Calculated properties

1. MoTiC [P3m1, trigonal]: PBE heat of formation -0.50 eV atom⁻¹
2. Fe4CaSrAs4 [Cmmm, orthorhombic]: PBE heat of formation -0.50 eV atom⁻¹
3. ZrGeO4 [Cmmm]: MACE-MPA-0 (machine-learned potential) heat of formation -2.56 eV atom⁻¹
4. Cu7Au2Zn3 [P321]: PET-OMAD-S (machine-learned potential) heat of formation -0.06 eV atom⁻¹